Simulation summary

Calculations on La3ZnIn2 (P4/mmm) with r²SCAN yield a near-Fermi-level density of states (DOS, window half-width ≈ 0.2 eV) of 0.799 states/eV per atom, a G_Hill of 25.21 GPa, a Hill Young's modulus E_H of 64.62 GPa, a C11 of 68.77 GPa, a C12 of 36.50 GPa and a C13 of 41.79 GPa.
Calculations on NbPt (Pmma) (+1.6% uniaxial strain along [001], other dimensions held) with SG4 yield a near-Fermi-level density of states (DOS, window half-width ≈ 0.2 eV) of 0.858 states/eV per atom, an average band velocity magnitude at E_F of 3.983 10⁵ m/s, a ΔE vs. the undeformed cell of 4.926 meV/atom and a stress along the uniaxial loading direction (positive for tension) of 6.556 GPa.
With r2SCAN+D3(BJ), we obtain for Zr3Cu4Si2 (P-62m) (fixed Zr3Cu4Ge2 cell) a near-Fermi-level density of states (DOS, window half-width ≈ 0.2 eV) of 0.359 states/eV per atom.
With optPBE-vdW, we obtain for ordered TaVGe0.5Si0.5 (P4mm) a near-Fermi-level density of states (DOS, window half-width ≈ 0.2 eV) of 0.577 states/eV per atom.
Calculations on Ta2NbWRu2 (Cmmm) (-1.5% strain applied along the [001] axis) with optB88-vdW yield a near-Fermi-level density of states (DOS, window half-width ≈ 0.2 eV) of 0.732 states/eV per atom.
Calculations on ordered Zr0.5Ti0.5AgCuIn (P-4m2) with LDA yield a near-Fermi-level density of states (DOS, window half-width ≈ 0.2 eV) of 0.448 states/eV per atom.
With HSE12+SOC, we obtain for CaZnBi (I4/mmm) a near-Fermi-level density of states (DOS, window half-width ≈ 0.2 eV) of 0.215 states/eV per atom.
Calculations on TiVW2 (Cmmm) with r2SCAN+rVV10 yield a near-Fermi-level density of states (DOS, window half-width ≈ 0.2 eV) of 1.115 states/eV per atom and an average band velocity magnitude at E_F of 3.720 10⁵ m/s.
With HSE06, we obtain for YScPdCu (F-43m) a near-Fermi-level density of states (DOS, window half-width ≈ 0.2 eV) of 0.572 states/eV per atom, an average band velocity magnitude at E_F of 6.322 10⁵ m/s, a G_Hill of 26.98 GPa, a Hill Young's modulus E_H of 73.60 GPa, a C11 of 138.2 GPa and a C12 of 65.96 GPa.
With SOGGA11, we obtain for La2Cu3Ge (Pmm2) a near-Fermi-level density of states (DOS, window half-width ≈ 0.2 eV) of 0.593 states/eV per atom.
With r²SCAN, we obtain for ordered Hf0.5Zr0.5BiS (Imm2) a near-Fermi-level density of states (DOS, window half-width ≈ 0.2 eV) of 0.252 states/eV per atom.
Calculations on cubic perovskite BaMoO3 (Pm-3m) (-1% strain applied along the [001] axis) with LDA (VWN) yield a near-Fermi-level density of states (DOS, window half-width ≈ 0.2 eV) of 0.377 states/eV per atom.
With GGA-PBEsol, we obtain for BaCrNiAs2 (I-4m2) (biaxial ε_∥ = +1.2%, (100) plane) a near-Fermi-level density of states (DOS, window half-width ≈ 0.2 eV) of 0.521 states/eV per atom, a spin polarisation near the Fermi level of 55.42 %, a highest spin moment of any atom of 2.091 Bohr magnetons, a ΔE vs. the undeformed cell of 2.418 meV/atom and a direction-averaged in-plane stress σ_ip (positive for tension) of 1.608 GPa.
Calculations on ordered Ba0.5Sr0.5F (R-3m) (biaxial ε_∥ = +3%, (0001) plane) with r2SCAN+SOC yield a near-Fermi-level density of states (DOS, window half-width ≈ 0.2 eV) of 0.224 states/eV per atom, an average band velocity magnitude at E_F of 2.769 10⁵ m/s, a ΔE vs. the undeformed cell of 10.68 meV/atom and a direction-averaged in-plane stress σ_ip (positive for tension) of 1.921 GPa.
With GGA-PBEsol, we obtain for In5AsSb4 (R3m) (on the lattice of Ga5AsSb4) a near-Fermi-level density of states (DOS, window half-width ≈ 0.2 eV) of 0.032 states/eV per atom.
With MS-PBEl, we obtain for C15 SrPd2 a near-Fermi-level density of states (DOS, window half-width ≈ 0.2 eV) of 0.468 states/eV per atom.